Calculated properties

r²SCAN+rVV10 run on wurtzite Al0.67Sc0.33N with Gd on 2.08% of the cation sites, stress-free, one quasi-random Al31Sc16GdN48 cell, lowest unconstrained path found for polarization reversal in 48 formula units (remark: not checked against measurements) finished: barrier height for polarization switching = 66.3 meV per formula unit
HISS run on β-Si3N4 (P63/m), Si on N's site, on the N site with 3 Si neighbours at a mean 1.74 Å, net spin 1 μB at charge 0 and 0 μB at charge -1, in a metastable form at charge 0 (remark: one charge is never the lowest (negative U); such values missed their lab check) finished: E(q = 0, R_eq of q = -1) − E(q = 0, R_eq of q = 0) = 1.07 eV, HR factor, q = 0, starting at the q = -1 geometry = 36, effective vibrational quantum ħΩ at charge 0 along the generalized coordinate Q between charge states 0 and -1 = 25 meV, E(q = -1, R_eq of q = 0) − E(q = -1, R_eq of q = -1) = 1.16 eV, HR factor, q = -1, starting at the q = 0 geometry = 35, effective vibrational quantum ħΩ at charge -1 along the generalized coordinate Q between charge states 0 and -1 = 29 meV
rev-vdW-DF2 run on orthorhombic Ni3B (Pnma) (remark: not checked against measurements) finished: heat of formation = -0.26 eV atom⁻¹; vs expt.: formation enthalpy = -88.9 kJ/mol (orthorhombic, 298 K)
r²SCAN run on cubic Ge (Fd-3m), Ge vacancy at the Lomer dislocation, Burgers vector 1/2⟨110⟩, line along ⟨110⟩, glide plane (001), core structure: 5/7 ring, one defect per 16.1 Å of line (remark: this method missed its lab check in Si; the crystal between the cell's cores is strongly sheared) finished: defect–dislocation binding energy for q = -1, positive for attraction = 1.29 eV, defect–dislocation binding energy for q = -2, positive for attraction = 1.53 eV
r²SCAN+rVV10 on rescaled rev-vdW-DF2 geometries run on a layer of atomic O on the Si-terminated C54-TiSi2(111) surface, axes a < b < c, 4.4 O atoms/nm² (remark: the same calculation in rev-vdW-DF2 missed its lab check on pure metals; the clean surface is partly reconstructed) finished: mean adsorption energy per O atom (O taken from gaseous H2O minus H2, negative if exothermic) = -1.32 eV
r²SCAN run on amorphous In-Ga mixed oxide with a molar In-to-Ga ratio of 3:1, O atom (bonded to 4 In; to 3 In without the defect; 2.60 Å from the defect) at interstitial H (charge -1; as H on metal; nearest metals In at 1.8 Å, In at 2.0 Å, Ga at 2.8 Å, In at 3.0 Å and Ga at 3.7 Å) (remark: such values missed their lab check; a learned potential made the glass; usually not the lowest form at this charge) finished: ¹⁷O NMR quadrupolar coupling parameter C_Q = -2.16 MHz, asymmetry η_Q of the quadrupole coupling tensor = 0.67
scalar-relativistic LDA run on isolated neutral Na–Tc atom pair, lowest state found, E(AB) − E(A) − E(B) (remark: not checked against measurements) finished: E_int at R = 0.2 Å = 8850.2 eV, E_int at R = 0.25 Å = 5457.7 eV, E_int at R = 0.3 Å = 3549.7 eV, E_int at R = 0.35 Å = 2430.8 eV, E_int at R = 0.4 Å = 1739.0 eV, E_int at R = 0.45 Å = 1276.9 eV
r²SCAN-D4//ωB97X-D3(BJ) run on the gas-phase dissociative ionization e⁻ + CH2CN → CH2C⁺ + N + 2 e⁻, parent molecule: cyanomethyl radical (remark: not checked against measurements) finished: 0 K thermochemical threshold energy = 17.80 eV
harmonic transition-state theory on r²SCAN+rVV10//rev-vdW-DF2 run on the reaction Al(CH3)I* → Al(CH3)* + I* on Al-terminated γ-TiAl(110) (remark: the same calculation in rev-vdW-DF2 missed its lab check on barriers; the slab's lower magnetic state isn't used) finished: log10 of the forward rate coefficient in s⁻¹ at 200 °C = 12.0, log10 of the forward rate coefficient in s⁻¹ at 300 °C = 12.1, log10 of the forward rate coefficient in s⁻¹ at 400 °C = 12.1, log10 of the reverse rate constant in s⁻¹ at 300 °C, per site at unit coverages = 11.4
ωB97M-V//PBE0-D3(BJ) run on gaseous TaF2 (remark: a ground state's spin is unsure) finished: ΔE(BS doublet − quartet) = 0.3 kJ mol⁻¹
detailed balance with unit sticking on rev-vdW-DF2 run on SiF2I2 adsorbed on the Si-terminated (10-11) surface of hexagonal MoSi2 (remark: this method missed its lab check on binding energies) finished: common logarithm of the desorption rate coefficient k_des in s⁻¹ at 200 °C = 11.8, common logarithm of the desorption rate coefficient k_des in s⁻¹ at 300 °C = 12.7, common logarithm of the desorption rate coefficient k_des in s⁻¹ at 400 °C = 13.2
r²SCAN+rVV10//rev-vdW-DF2 run on reaction RhCl(PF3)2* + AlI2* → Rh(PF3)2* + AlClI2* on the Al/Rh-terminated RhAl(110) surface (remark: the same calculation in rev-vdW-DF2 missed its lab check; a pose with a barely broken bond is lower; only an estimate, as no saddle converged; the top lies below the separated reactants or products) finished: activation energy relative to the separately adsorbed reactants = -0.38 eV
rev-vdW-DF2 run on *C2H5 + *O → *CH3CH + *OH on Co(0001) (remark: not checked against measurements) finished: ΔE of reaction with adsorbates at infinite separation = 0.12 eV
LAK with a full core hole on r²SCAN geometries run on amorphous oxide with a metal composition of In:Ga:Zn = 1:3:2, O atom (of a hydroxyl; neighbours Ga at 1.86 Å (which has 4 O), In at 2.13 Å (5 O); H at 0.973 Å; 0.97 Å from the defect) at interstitial H (charge +1; as a hydroxyl; nearest metals Ga at 2.3 Å, Zn at 2.7 Å, In at 2.7 Å, Ga at 2.9 Å and In at 2.9 Å) (remark: such values missed their lab check; a learned potential made the glass) finished: chemical shift of the O K absorption edge onset vs. the same atom with the defect absent = 2.34 eV, defect-induced shift of the same atom's O K-edge absorption centroid = 1.22 eV
harmonic transition-state theory on RPBE//rev-vdW-DF2 run on the reaction BC* → B* + C* on Ru/Si-terminated CsCl-type RuSi(110) finished: log10 of the reverse rate constant in s⁻¹ at 300 °C, per site at unit coverages = 9.1
CCSD(T)//ωB97X-D3(BJ) run on gas-phase dissociative electron attachment e⁻ + GeH2(NMe2) → GeH(NMe2) + H⁻ (remark: not checked against measurements) finished: 0 K thermochemical threshold energy = 0.92 eV